DFT results

compound  space group  theory  result
triclinic BaSr₈Mo₃O₁₈  P1, no. 1  r²SCAN  D_calc 5.43 g/cc; energy above the convex hull of competing phases 1 meV per atom; cohesive energy E_c 5.68 eV per atom
tetragonal Ti₁₇O₃₂  I4̄m2, no. 119  r²SCAN  mean atomic volume 11 Å³/atom